DFT results

## monoclinic Cs₂KInBr₂Cl₂ (P2/m)
LDA results
remark: doubtful: the cell and its end members may not have kept one structure
energy of mixing ΔE_mix (reference states: Cs₂KInBr₄ and Cs₂KInCl₄, both in space group P2/m): 11.53 meV per atom

## RbCl2 (I4/mmm)
r²SCAN+D3(BJ)-ATM results
formation energy per atom: -1.60 eV atom⁻¹

## trigonal BaMg₅P₄ (P-3m1)
r²SCAN results
directional harmonic mean hole mass ⟨1/mh*⟩⁻¹: 0.348 m₀

## rhombohedral BeHgMg₂Te₄ (R3m)
MACE-MPA-0 (machine-learned potential) results
isotropic shear modulus μ (Hill approximation): 14.51 GPa
Young's modulus E in the Hill approximation: 38.96 GPa
elastic stiffness coefficient c11: 61.83 GPa
elastic stiffness coefficient c12: 31.40 GPa
elastic stiffness coefficient c13: 26.08 GPa
elastic stiffness coefficient c33: 81.54 GPa